Computed values

r²SCAN on r²SCAN+rVV10 geometries gives a surface Si atom (bonded to 3 Si, and to Cl and W of the adsorbate; 0.6 Å below the adsorbate-free surface's top heavy atom; one of 2 alike) beside reacted WCl5 (split into Cl3W (on Si) and 2 × Cl (on Si)) on bare Si(100) p(2×2) surface with tilted dimers (coverage 0.85 per nm²) (remark: other products may be lower) a ground-state partial charge on Si from Bader analysis of 0.14 e, a Bader charge of Si with the core hole (hole charge included) of -0.71 e and a range of initial-state Si 2p3/2 core-level shifts among like atoms (max − min) of 0.08 eV.

r²SCAN on r²SCAN+rVV10 geometries gives a surface Si atom (bonded to 3 Ge, and to O of the adsorbate; 3.2 Å below the adsorbate-free surface's top heavy atom) beside reacted O2 (split into 2 × O (on Si)) on Cl-terminated Si0.5Ge0.5(100)-(2×1) (one Cl per dimer atom) (coverage 0.82 per nm²) (remark: one random arrangement of the alloy; other products may be lower) a ground-state partial charge on Si from Bader analysis of 1.17 e and a Bader charge of Si with the core hole (hole charge included) of 0.42 e.

r²SCAN on r²SCAN+rVV10 geometries predicts that a surface Si atom (bonded to 4 O, and to Mo of the adsorbate; 1.4 Å below the adsorbate-free surface's top heavy atom) beside intact adsorbed Mo(C6H6)2 on dehydrated a-SiO2 surface carrying free OH groups (1.4 per nm²) alongside strained, exposed Si atoms (coverage 0.69 per nm²) (remark: one small patch, and a learned potential made the glass; the surface is metastable, as it has a lower form) has a ground-state partial charge on Si from Bader analysis of 2.76 e and a Bader charge of Si with the core hole (hole charge included) of 2.55 e.